Computed values

formula & space group & case & theory & remark & result & observed \\
\hline
Au$_{2}$HgSiSSe$_{3}$ & Cm & - & BEEF-vdW & - & volume 27.5 Å³ per atom & - \\
SrCu$_{2}$SiS$_{4}$ & I$\bar{4}$2m & under biaxial strain of +1.2% in the (001) plane & DFT-PBEsol & - & calculated bandgap energy 1.13 eV & unstrained SrCu2SiS4 (trigonal): band gap 3.04 eV \\
TiNiAg & I4mm & - & DFT-PBEsol & without LO-TO splitting & highest-frequency Γ mode without LO–TO splitting 268 cm⁻¹ & - \\
CsAsN2 & Fd-3m & - & DFT (LDA) & - & bulk modulus B$_{0}$ 129 GPa & - \\